First-principles data

When ZrSiSb (P4/nmm, tetragonal) (compare: mixture) is calculated with RPBE, the volume V from the Hammer–Hansen–Nørskov functional (RPBE) is 20.86 Å³/atom and the RPBE formation energy is -0.561 eV atom⁻¹.
When K8Li8Cd3S11 (I-4m2, tetragonal) (compare: mixture) is calculated with RPBE, the volume V from the Hammer–Hansen–Nørskov functional (RPBE) is 23.98 Å³/atom and the RPBE formation energy is -1.057 eV atom⁻¹.